DFT results

Crystal & Space group & Functional & Remark & Result \\
\hline
monoclinic Cd$_{2}$AgInS$_{4}$ & Cm & PBEsol & - & Voigt–Reuss–Hill shear modulus 16.32 GPa; Hill-averaged Young's modulus 44.85 GPa; Voigt-Reuss-Hill Poisson ratio ν$_{VRH}$ 0.374; longitudinal sound velocity v$_{l}$ (polycrystalline) 4.070 km s⁻¹; isotropic aggregate V$_{S}$ 1.823 km s⁻¹; θ$_{D}$ from the mean sound velocity 211.3 K \\
SrYAu2Al2 & Pmn21 & MACE-MPA-0 (machine-learned potential) & - & Voigt–Reuss–Hill shear modulus 26.05 GPa; Hill-averaged Young's modulus 68.58 GPa; ω$_{max}$(Γ) of the simulation cell 242.8 cm⁻¹; excess enthalpy over a mechanical mixture of Pnma SrAuAl and Pnma YAuAl 37.24 meV/atom; Voigt-Reuss-Hill Poisson ratio ν$_{VRH}$ 0.316; longitudinal sound velocity v$_{l}$ (polycrystalline) 3.551 km s⁻¹ \\
tetragonal MgMnSi & P4/nmm & r²SCAN & doubtful & Voigt–Reuss–Hill shear modulus 58.57 GPa; Hill-averaged Young's modulus 139.2 GPa; single-crystal elastic constant C11 140.0 GPa; single-crystal elastic constant C12 34.55 GPa; single-crystal elastic constant C13 38.51 GPa; single-crystal elastic constant C33 170.2 GPa \\
monoclinic Ca$_{5}$MnP$_{4}$ & Cm & MACE-MPA-0 (machine-learned potential) & not the ground state & Voigt–Reuss–Hill shear modulus 24.78 GPa; Hill-averaged Young's modulus 62.75 GPa; Voigt-Reuss-Hill Poisson ratio ν$_{VRH}$ 0.266; longitudinal sound velocity v$_{l}$ (polycrystalline) 5.474 km s⁻¹; isotropic aggregate V$_{S}$ 3.090 km s⁻¹; θ$_{D}$ from the mean sound velocity 353.4 K \\
Nb2W5 & R-3m & SevenNet-0 (machine-learned potential) & - & Voigt–Reuss–Hill shear modulus 46.74 GPa; Hill-averaged Young's modulus 132.8 GPa; single-crystal elastic constant C11 353.0 GPa; single-crystal elastic constant C12 258.4 GPa; single-crystal elastic constant C13 231.6 GPa; single-crystal elastic constant C33 354.2 GPa \\
orthorhombic CoCrAs$_{2}$ & Pmn2$_{1}$ & MACE-MPA-0 (machine-learned potential) & - & Voigt–Reuss–Hill shear modulus 69.95 GPa; Hill-averaged Young's modulus 174.1 GPa; Voigt-Reuss-Hill Poisson ratio ν$_{VRH}$ 0.244; longitudinal sound velocity v$_{l}$ (polycrystalline) 5.252 km s⁻¹; isotropic aggregate V$_{S}$ 3.055 km s⁻¹; θ$_{D}$ from the mean sound velocity 414.4 K \\
monoclinic Na$_{4}$Al$_{2}$Sc$_{2}$Te$_{3}$Se$_{5}$ & Cm & PET-OMat-S (machine-learned potential) & - & Voigt–Reuss–Hill shear modulus 20.99 GPa; Hill-averaged Young's modulus 52.99 GPa; ω$_{max}$(Γ) of the simulation cell 315.2 cm⁻¹; excess enthalpy over a mechanical mixture of P2/m Na$_{2}$AlScTe$_{4}$ and P2/m Na$_{2}$AlScSe$_{4}$ 20.30 meV/atom; Voigt-Reuss-Hill Poisson ratio ν$_{VRH}$ 0.262; longitudinal sound velocity v$_{l}$ (polycrystalline) 3.940 km s⁻¹ \\
Mg4MnPd5 & P4/mmm & SevenNet-l3i5 (machine-learned potential) & not the ground state & Voigt–Reuss–Hill shear modulus 28.23 GPa; Hill-averaged Young's modulus 78.52 GPa; single-crystal elastic constant C11 148.4 GPa; single-crystal elastic constant C12 97.85 GPa; single-crystal elastic constant C13 112.0 GPa; single-crystal elastic constant C33 138.9 GPa \\
orthorhombic BaMgGe & Pnma & MACE-MPA-0 (machine-learned potential) & - & Voigt–Reuss–Hill shear modulus 18.06 GPa; Hill-averaged Young's modulus 45.99 GPa; ω$_{max}$(Γ) of the simulation cell 214.6 cm⁻¹; Voigt-Reuss-Hill Poisson ratio ν$_{VRH}$ 0.273; longitudinal sound velocity v$_{l}$ (polycrystalline) 3.602 km s⁻¹; isotropic aggregate V$_{S}$ 2.012 km s⁻¹ \\
monoclinic CrRu$_{2}$ & C2/m & MACE-MPA-0 (machine-learned potential) & - & Voigt–Reuss–Hill shear modulus 131.8 GPa; Hill-averaged Young's modulus 338.3 GPa; Voigt-Reuss-Hill Poisson ratio ν$_{VRH}$ 0.283; longitudinal sound velocity v$_{l}$ (polycrystalline) 6.422 km s⁻¹; isotropic aggregate V$_{S}$ 3.531 km s⁻¹; θ$_{D}$ from the mean sound velocity 494.5 K \\
tetragonal Ag$_{3}$Cu$_{2}$ & P4/mmm & EAM (force field) & - & Voigt–Reuss–Hill shear modulus 36.70 GPa; Hill-averaged Young's modulus 100.2 GPa; single-crystal elastic constant C11 189.6 GPa; single-crystal elastic constant C12 77.48 GPa; single-crystal elastic constant C13 112.7 GPa; single-crystal elastic constant C33 132.9 GPa \\
Mg4IrPdGe2 & P-6m2 & SevenNet-l3i5 (machine-learned potential) & - & Voigt–Reuss–Hill shear modulus 23.58 GPa; Hill-averaged Young's modulus 64.89 GPa; single-crystal elastic constant C11 144.4 GPa; single-crystal elastic constant C12 104.1 GPa; single-crystal elastic constant C13 51.72 GPa; single-crystal elastic constant C33 110.5 GPa \\
monoclinic Hg$_{2}$SeS & Cm & SOGGA & - & Voigt–Reuss–Hill shear modulus 14.23 GPa; Hill-averaged Young's modulus 39.37 GPa; ω$_{max}$(Γ) of the simulation cell 262.7 cm⁻¹; excess enthalpy over a mechanical mixture of P63mc HgSe and P63mc HgS 5.416 meV/atom; Voigt-Reuss-Hill Poisson ratio ν$_{VRH}$ 0.383; longitudinal sound velocity v$_{l}$ (polycrystalline) 3.082 km s⁻¹ \\
orthorhombic Ga$_{2}$Al$_{3}$As$_{3}$Sb$_{2}$ & Imm2 & PET-OMAD-S (machine-learned potential) & - & Voigt–Reuss–Hill shear modulus 31.64 GPa; Hill-averaged Young's modulus 80.38 GPa; Voigt-Reuss-Hill Poisson ratio ν$_{VRH}$ 0.270; Vickers hardness predicted by an empirical model 4.778 GPa; longitudinal sound velocity v$_{l}$ (polycrystalline) 4.703 km s⁻¹; isotropic aggregate V$_{S}$ 2.639 km s⁻¹ \\
RbCdSbBr5Cl & P1 & PBEsol & - & Voigt–Reuss–Hill shear modulus 4.45 GPa; Hill-averaged Young's modulus 11.85 GPa; ω$_{max}$(Γ) of the simulation cell 212.6 cm⁻¹; excess enthalpy over a mechanical mixture of P312 RbCdSbCl$_{6}$ and P312 RbCdSbBr$_{6}$ -0.423 meV/atom; Voigt-Reuss-Hill Poisson ratio ν$_{VRH}$ 0.331; longitudinal sound velocity v$_{l}$ (polycrystalline) 2.143 km s⁻¹ \\
trigonal BaZrNb$_{2}$O$_{8}$ & P$\bar{3}$m1 & PBEsol & - & Voigt–Reuss–Hill shear modulus 21.08 GPa; Hill-averaged Young's modulus 57.04 GPa; single-crystal elastic constant C11 111.2 GPa; single-crystal elastic constant C12 68.20 GPa; single-crystal elastic constant C13 35.13 GPa \\